First-principles data

hexagonal dilithium peroxide, +0.75% uniaxial deformation along [1-100]
functional: r²SCAN
remark: doubtful
hole mass (harmonic mean over directions): 2.716 m_e

cadmium diphosphide [Pna2_1, orthorhombic], at a pressure of 4 GPa
functional: GLLB-SC
hole mass (harmonic mean over directions): 0.570 m_e